DFT results

G0W0@HSE06 gives ordered Mg0.5Hg0.5Te (space group I-42d) (start: HSE06) a least direct gap by G0W0 from HSE06 of 1.96 eV and an excess of the least direct gap over the band gap by G0W0 from HSE06 of 0.00 eV. G0W0@HSE06 predicts that CuGeAsS (space group R3m) (start: HSE06) has a least direct gap by G0W0 from HSE06 of 0.07 eV and an excess of the least direct gap over the band gap by G0W0 from HSE06 of 0.00 eV. G0W0@HSE06 gives orthorhombic PdS2 (space group Pbca) (start: HSE06) a least direct gap by G0W0 from HSE06 of 1.94 eV and an excess of the least direct gap over the band gap by G0W0 from HSE06 of 0.81 eV.